First-principles data

Co6TiSi4 in P-6m2 (at 4 GPa) was studied in WC, where its N(E) within ~0.4 eV of E_F equals 0.728 states/eV per atom.